1. (110) Ag2BaSe2 surface in Pnma: r2SCAN+rVV10 γ_surf 0.7 J m-2